{"compound": "LiPaO3", "space_group": "Cmcm, no. 63", "method": "r2SCAN+rVV10", "net magnetization [μB per atom]": 0.00}
{"compound": "Ca15Rh(O2)16", "space_group": "I4/mmm, no. 139", "method": "HSE", "calculated E_g [eV]": 3.31}
{"compound": "Hf2ZrSe6", "space_group": "P-31m, no. 162", "method": "r2SCAN+D4", "net magnetization [μB per atom]": 0.00}
{"compound": "IrV2O6", "space_group": "P42/mnm", "method": "r²SCAN", "maximum local moment m_max [μ_B]": 0.61, "magnetization [T]": 0.13, "magnitude of the spin polarisation P at the Fermi energy [%]": 100, "lowest energy among non-FM spin configurations, referenced to FM [meV per magnetic atom]": 9}
{"compound": "Li4Sc3Zr7Ir8Cu3Sn6Sb4", "space_group": "Cm", "method": "r²SCAN", "net magnetization [μB per atom]": 0.00}
{"compound": "CaFeB4", "space_group": "Pbam, no. 55", "method": "r²SCAN", "average volume per atom [Å^3/atom]": 9.4}
{"compound": "FePtP6", "space_group": "P2/c, no. 13", "method": "r²SCAN", "net magnetization [μB per atom]": 0.00}
{"compound": "Ru3Ir", "space_group": "Pm-3m", "method": "r²SCAN", "average volume per atom [Å^3/atom]": 13.7}